Computed values

DFT (PBE) gives CuGaRe₂ (P4/mmm, No. 123) (constrained to the Re₂AgGa lattice) a density of states within about 0.2 eV of the Fermi level of 0.677 states/eV per atom and a mean Fermi velocity of 3.867 10⁵ m/s.
r2SCAN meta-GGA gives Al₅Pt (P4/mmm, No. 123) a density of states within about 0.2 eV of the Fermi level of 0.364 states/eV per atom.
r2SCAN meta-GGA predicts that HfN₄Ti₂Zr (Cm, No. 8) (uniaxial strain ∥ [010]: +3%) has a density of states within about 0.2 eV of the Fermi level of 0.397 states/eV per atom.
DFT (PBE) predicts that C₃Hf₂NZr₂ (R3̄m, No. 166) (-3.6% (0001) biaxial strain) has a density of states within about 0.2 eV of the Fermi level of 0.170 states/eV per atom, an energy relative to the unstrained cell of 58.16 meV/atom and a mean in-plane stress, positive in tension of -21.40 GPa.